r2SCAN+U run on BaCuOsO5 [C2/c] finished: states at the Fermi level = 0.22 per eV per atom
r2SCAN run on Hf2FeRu [P4/mmm] finished: states at the Fermi level = 0.27 per eV per atom
r2SCAN run on MoCrNiRh [Pmmm] finished: states at the Fermi level = 0.68 per eV per atom
r2SCAN run on YZrGa4 [I-4m2] finished: states at the Fermi level = 0.24 per eV per atom
r2SCAN run on Hf4CuAg [P4/mmm] finished: states at the Fermi level = 0.50 per eV per atom
r2SCAN run on Ba12MgIn7 [R-3] finished: states at the Fermi level = 0.39 per eV per atom
r2SCAN+rVV10 run on Y8Ge3Te4S [R-3m] finished: states at the Fermi level = 0.27 per eV per atom
r2SCAN run on CeNiIn [P-62m] finished: states at the Fermi level = 1.41 per eV per atom
r2SCAN run on ZrV4Mn5 [P4/mmm] finished: states at the Fermi level = 0.65 per eV per atom
r2SCAN run on Zr2BiAs [R-3m] finished: states at the Fermi level = 0.41 per eV per atom
r2SCAN run on NbVMoFe [F-43m] finished: states at the Fermi level = 0.58 per eV per atom
r2SCAN run on Sc2TiNiIr2Al3 [Amm2] finished: states at the Fermi level = 0.49 per eV per atom
r2SCAN run on Sc2MnRu5B2 [P4/mbm] finished: states at the Fermi level = 0.64 per eV per atom
r2SCAN run on Pd2Cu3Zn3 [Pmmm] finished: states at the Fermi level = 0.32 per eV per atom
r2SCAN+rVV10 run on NaVTe2 [C2/m] finished: states at the Fermi level = 0.25 per eV per atom
r2SCAN run on BaCaIr2N2 [P-4m2] finished: states at the Fermi level = 0.28 per eV per atom